crystal & space group & system & theory & remark & result \\
\hline
tetragonal nickel monoselenide (NiSe) & P4_2/mmc, tetragonal & +3% uniaxial strain along [001], other dimensions held & DFT-LDA & - & mean carrier speed at the Fermi energy 1.867 10⁵ m/s \\
NiAg & R-3m & +1.5% uniaxial strain along [0001], other dimensions held & WC & - & mean carrier speed at the Fermi energy 3.058 10⁵ m/s \\
ZrTaSi2 & Cmmm & - & DFT-LDA & - & mean carrier speed at the Fermi energy 5.013 10⁵ m/s \\
Hg & P6/mmm & - & WC & - & mean carrier speed at the Fermi energy 10.41 10⁵ m/s \\
orthorhombic Sn2PbSi & Pmm2, orthorhombic & +1.5% biaxial strain in the (001) plane, other dimensions held & PBEsol+D3(BJ) & - & mean carrier speed at the Fermi energy 5.378 10⁵ m/s \\
Fe2CoPd & Cmmm & - & DFT (PBEsol) & - & mean carrier speed at the Fermi energy 3.193 10⁵ m/s; highest spin magnetic moment among all atomic sites 2.753 Bohr magnetons \\
L12-ordered Cu3Ag & - & +2% biaxial strain in the (001) plane & AM05 & - & mean carrier speed at the Fermi energy 8.785 10⁵ m/s; strain energy Es 3.251 meV atom⁻¹; average in-plane normal stress (+ tensile, − compressive) 1.528 GPa \\
S & Pm-3m & - & DFT (PBEsol) & doubtful & mean carrier speed at the Fermi energy 15.28 10⁵ m/s \\
rhombohedral PbSiSb2 & R3m, rhombohedral & at 2 GPa & rev-vdW-DF2 & - & mean carrier speed at the Fermi energy 8.615 10⁵ m/s \\
hexagonal Pt2SbAs & P-6m2, hexagonal & +2% biaxial strain in the (0001) plane, other dimensions held & DFT (PBE) & - & mean carrier speed at the Fermi energy 7.114 10⁵ m/s \\
trigonal TaSbBr & P3m1, trigonal & - & rev-vdW-DF2 & - & mean carrier speed at the Fermi energy 4.799 10⁵ m/s \\
cubic Mg2CdPb & F-43m, cubic & on the lattice of Li2CdPb & r2SCAN meta-GGA & doubtful & mean carrier speed at the Fermi energy 9.176 10⁵ m/s \\
HoB2 & P6/mmm & +2% biaxial strain in the (0001) plane, other dimensions held & r2SCAN meta-GGA & - & mean carrier speed at the Fermi energy 5.783 10⁵ m/s; highest spin magnetic moment among all atomic sites 3.966 Bohr magnetons; strain energy Es 12.23 meV atom⁻¹; average in-plane normal stress (+ tensile, − compressive) 8.035 GPa \\
rhombohedral AlVGe2 & R3m, rhombohedral & at 10 GPa & DFT (PBEsol) & - & mean carrier speed at the Fermi energy 2.430 10⁵ m/s \\
B2 CuPd & Pm-3m, cubic & -1% biaxial strain in the (001) plane & AM05 & - & mean carrier speed at the Fermi energy 3.876 10⁵ m/s; strain energy Es 1.222 meV atom⁻¹; average in-plane normal stress (+ tensile, − compressive) -1.102 GPa \\
B2 lithium auride & - & +3% shear strain between [001] and [110] & DFT (PBEsol) & doubtful & mean carrier speed at the Fermi energy 8.827 10⁵ m/s \\
full-Heusler FeCo2In & - & +1% uniaxial strain along [111] & DFT (PBEsol) & - & mean carrier speed at the Fermi energy 5.587 10⁵ m/s; highest spin magnetic moment among all atomic sites 2.796 Bohr magnetons; strain energy Es 0.910 meV atom⁻¹; applied uniaxial stress (σ > 0 for tension) 2.304 GPa \\
trigonal AuTlAsCl & P3m1, trigonal & at 4 GPa & rev-vdW-DF2 & doubtful & mean carrier speed at the Fermi energy 2.789 10⁵ m/s \\
cubic LiIn & Pm-3m, cubic & - & PBE+D3(BJ) & - & mean carrier speed at the Fermi energy 12.23 10⁵ m/s \\
rock-salt titanium(III) nitride & - & - & DFT (PBE) & doubtful & mean carrier speed at the Fermi energy 7.023 10⁵ m/s \\
rock-salt silver monofluoride & Fm-3m, cubic & - & DFT (PBE) & - & mean carrier speed at the Fermi energy 2.006 10⁵ m/s \\
trigonal GaAl2 & P-3m1, trigonal & -2.4% biaxial strain in the (0001) plane & BLYP & doubtful & mean carrier speed at the Fermi energy 12.47 10⁵ m/s \\
monoclinic SnIn & C2/m, monoclinic & on the lattice of AgIn & DFT (PBEsol) & doubtful & mean carrier speed at the Fermi energy 14.65 10⁵ m/s \\
tetragonal caesium triiodide (CsI3) & I4/mmm, tetragonal & - & vdW-DF & - & mean carrier speed at the Fermi energy 2.495 10⁵ m/s \\